Computed values

[PET-OMat-S (machine-learned potential)] Mo3ZrNb2N6 in P3m1: shear modulus (Hill average) = 65.11 GPa, Young's modulus (Hill average) = 180.5 GPa, elastic constant C11 = 366.3 GPa, elastic constant C12 = 287.6 GPa, elastic constant C13 = 175.5 GPa, elastic constant C33 = 376.8 GPa
[PET-MAD-S 1.6 (machine-learned potential)] Cd2ZnSe3 in I-4m2: shear modulus (Hill average) = 19.70 GPa, Young's modulus (Hill average) = 52.46 GPa, elastic constant C11 = 81.83 GPa, elastic constant C12 = 27.53 GPa, elastic constant C13 = 44.25 GPa, elastic constant C33 = 71.01 GPa